crystal  symmetry  functional  mean atomic volume [Å3/atom]
Sc3Pt  P63/mmc  DFT (r2SCAN)  20.0